First-principles data

Within rev-vdW-DF2, MoBr4 adsorbed on Mo(110) precovered with 10.7 O per nm² (1.12 nm² cell) (remark: this method missed its lab check on clean surfaces; a bond is so stretched that an adsorbate may be little more than its pieces; the layer rearranges into a higher form than its reference, and a lower one may exist; it may split as it lands; the layer has a lower arrangement that the search missed) is found to have an adsorption energy ΔE_ads (exothermic negative) of -3.15 eV.

Within r2SCAN+rVV10//rev-vdW-DF2, N2H4 on Ru(0001) with 1.3 chd nm⁻² preadsorbed (1.59 nm² cell, chd: 1,3-cyclohexadiene) (remark: the same calculation in rev-vdW-DF2 missed its lab check on clean surfaces; the search may have missed a lower arrangement of the layer) is found to have an adsorption energy ΔE_ads (exothermic negative) of -1.52 eV.

Within RPBE//rev-vdW-DF2, CH3 adsorbed on the Rh(100) surface (remark: the same calculation in rev-vdW-DF2 missed its lab check) is found to have an adsorption energy ΔE_ads (exothermic negative) of -1.59 eV and an E_f (vs. CH4(g), H2(g)) of 0.78 eV.

SiH2(NHtBu)2 adsorbed on bare rutile TiO2(110) (coverage 0.65 per nm², intact) was studied in rev-vdW-DF2//r2SCAN+rVV10 (remark: not checked against measurements; depends on the slab's thickness; at best metastable, as a reacted form is lower in r2SCAN+rVV10), where its adsorbate binding energy Eb (more negative = stronger binding) equals -1.64 eV.